DFT results

Q: What does r2SCAN+rVV10 give for a shorted parallel-plate capacitor made of (0001)-oriented WZ ZnO and (111)-oriented, zirconium-terminated ZrN electrodes (slab spanning 8 cation planes, NaCl-structure ZrN constrained to the film's in-plane lattice, one domain) (remark: the same calculation in HSE06 missed its lab check; an interface reacted; sensitive to the k-mesh; a band edge is near the Fermi level in r2SCAN+rVV10, so carriers may spill into the film)?
A: The electron barrier (interface that the polarization points away from) is -0.08 eV, the electron barrier (interface that the polarization points toward) is -0.13 eV, the hole barrier (interface that the polarization points away from) is 1.27 eV and the hole barrier (interface that the polarization points toward) is 1.31 eV.

Q: What does PBEsol with a finer k-mesh on r2SCAN+rVV10 geometries give for a shorted capacitor of polar (Pca21) Hf0.5Zr0.5O2 (001) between W(110) electrodes (8 cation planes thick, ordered alloy, bcc W strained to fit the film, abrupt single-domain model, polarization counted from cubic fluorite, with Zr in place of all the outermost cations at its top interface, polarized toward the top interface) (remark: the same calculation in HSE06 missed its lab check)?
A: The electron barrier (interface that the polarization points away from) is 1.33 eV, the electron barrier (interface that the polarization points toward) is 1.83 eV, the hole barrier (interface that the polarization points away from) is 2.72 eV and the hole barrier (interface that the polarization points toward) is 2.22 eV.

Q: What does PBEsol on r2SCAN+rVV10 geometries give for a shorted parallel-plate capacitor made of (0001)-oriented WZ Al0.67Sc0.33N and (111)-oriented, titanium-terminated TiN electrodes (8 cation planes thick, ordered alloy with zigzag chains of the rarer cation, rock-salt TiN strained to fit the film, single domain, with 1/3 F added for each outermost cation at its top interface, polarized away from the top interface) (remark: the same calculation in HSE06 missed its lab check; the electrode is strained by up to 5.6%; an interface reacted; a band edge is near the Fermi level in r2SCAN+rVV10, so carriers may spill into the film)?
A: The electron barrier (interface that the polarization points away from) is 0.09 eV, the electron barrier (interface that the polarization points toward) is 1.52 eV, the hole barrier (interface that the polarization points away from) is 2.72 eV and the hole barrier (interface that the polarization points toward) is 1.29 eV.

Q: What does r2SCAN+rVV10 give for a short-circuited Fe(001)/KNbO3(001)/Fe(001) capacitor with a tetragonal P4mm film (17 cation planes with NbO2 outermost, Fe in the bcc structure strained to the film's in-plane cell, sharp-interface monodomain model) (remark: the same calculation in HSE06 missed its lab check; sensitive to the k-mesh; carriers spilled into the film in r2SCAN+rVV10, so barriers and fields reflect a pinned band edge, not the interface)?
A: The electron barrier (interface that the polarization points away from) is 0.41 eV, the electron barrier (interface that the polarization points toward) is -0.45 eV, the hole barrier (interface that the polarization points away from) is 1.56 eV and the hole barrier (interface that the polarization points toward) is 2.43 eV.

Q: What does RPBE on r2SCAN+rVV10 geometries give for the Mo/o-ZrO2/Mo stack in short circuit ((001)-oriented Pca2_1 film, (110)-oriented metal) (8 cation planes thick, bcc Mo strained to fit the film, abrupt single-domain model, polarization counted from cubic fluorite, with 1 O added for each outermost cation at its top interface, polarized toward the top interface) (remark: the same calculation in HSE06 missed its lab check)?
A: The electron barrier (interface that the polarization points away from) is 1.21 eV, the electron barrier (interface that the polarization points toward) is 1.25 eV, the hole barrier (interface that the polarization points away from) is 2.73 eV and the hole barrier (interface that the polarization points toward) is 2.70 eV.

Q: What does HSE06 band edges on the r2SCAN+rVV10 line-up give for a shorted capacitor of wurtzite Al0.67Sc0.33N (0001) between Mo(110) electrodes (8 cation planes thick, ordered alloy with zigzag chains of the rarer cation, bcc Mo strained to fit the film, abrupt single-domain model, with Sc in place of all the outermost cations at its top interface, polarized toward the top interface) (remark: this method missed its lab check)?
A: The electron barrier (interface that the polarization points away from) is 1.35 eV, the electron barrier (interface that the polarization points toward) is 2.62 eV, the hole barrier (interface that the polarization points away from) is 2.95 eV and the hole barrier (interface that the polarization points toward) is 1.68 eV.

Q: What does PBEsol on r2SCAN+rVV10 geometries give for a short-circuited asymmetric capacitor of tetragonal PbTiO3 (001) (P4mm) on SrRuO3(001) with SrO termination, topped by Ir(001) (TiO2-ended film 17 cation planes thick, cubic perovskite SrRuO3 and fcc Ir in-plane matched to the film, abrupt single-domain, polarization pointing down) (remark: the same calculation in HSE06 missed its lab check; carriers spilled into the film in r2SCAN+rVV10, so barriers and fields reflect a pinned band edge, not the interface)?
A: The electron barrier (interface that the polarization points away from) is 0.40 eV, the electron barrier (interface that the polarization points toward) is -0.34 eV, the hole barrier (interface that the polarization points away from) is 1.26 eV and the hole barrier (interface that the polarization points toward) is 2.00 eV.

Q: What does LDA on r2SCAN+rVV10 geometries give for a short-circuited W(110)/wurtzite Al0.67Sc0.33N(0001)/W(110) capacitor (8 cation planes thick, ordered alloy with zigzag chains of the rarer cation, bcc W strained to fit the film, abrupt single-domain model, with 1/3 N removed for each outermost cation at its top interface, polarized toward the top interface) (remark: the same calculation in HSE06 missed its lab check)?
A: The electron barrier (interface that the polarization points away from) is 0.72 eV, the electron barrier (interface that the polarization points toward) is 0.84 eV, the hole barrier (interface that the polarization points away from) is 2.07 eV and the hole barrier (interface that the polarization points toward) is 1.95 eV.